{"compound": "Ca2Pd3AgAs4", "space_group": "P-4m2", "method": "r2SCAN meta-GGA", "imaginary part of the interband dielectric function at 3 eV": 7.6, "imaginary part of the interband dielectric function at 5 eV": 6.3}
{"compound": "ScCuSi2", "space_group": "Cmcm", "method": "r2SCAN meta-GGA", "imaginary part of the interband dielectric function at 0.5 eV": 60, "imaginary part of the interband dielectric function at 0.75 eV": 53, "imaginary part of the interband dielectric function at 1 eV": 46, "imaginary part of the interband dielectric function at 1.25 eV": 41, "imaginary part of the interband dielectric function at 1.5 eV": 27, "imaginary part of the interband dielectric function at 2 eV": 22}